## monoclinic Cs2LiFe3F12 [No. 12]
PBE+U results
volume: 16.2 Å³/atom